With derived from r2SCAN and from AFQMC on cohesion (with the RPA's size correction), we obtain for BeBCN3 [P21/m, no. 11] a cohesive energy per unit volume (AFQMC) of 0.656 eV/Å³.

With derived from r2SCAN and from AFQMC on cohesion (with the RPA's size correction), we obtain for Be2SiON2 [I-4m2, no. 119] a cohesive energy per unit volume (AFQMC) of 0.760 eV/Å³.

Calculations on ZnLiNaO2 [P3m1, no. 156] with derived from r2SCAN and from AFQMC on cohesion (with the RPA's size correction) yield a cohesive energy per unit volume (AFQMC) of 0.347 eV/Å³.

Calculations on AlGaO3 [R-3, no. 148] with derived from r2SCAN and from AFQMC on cohesion (with the RPA's size correction) yield a cohesive energy per unit volume (AFQMC) of 0.628 eV/Å³.